We ran HSE06 on r2SCAN geometries on a Ga atom (bonded to 5 O; to 6 O without the defect; 2.45 Å from the defect) at an O vacancy holding one H (charge -1; as H on metal; the missing O was bonded to 1 In, 2 Ga and 1 Zn; nearest metals Zn at 1.8 Å, Ga at 2.2 Å, Ga at 2.4 Å, In at 2.5 Å and Ga at 2.9 Å) in amorphous form of InGaZnO₄ (remark: such values missed their lab check; a learned potential made the glass; it may ionize in a larger cell; metals trap two of the electrons, and in HSE06 such forms are almost never as stable as charge +1; includes a lasting rearrangement of the glass) and found that its NQCC C_Q for Ga-71 is 28.6 MHz.